First-principles data

orthorhombic Sn2Cu5Ag (No. 25) / r²SCAN / density of states within about 0.2 eV of the Fermi level 0.236 states/eV per atom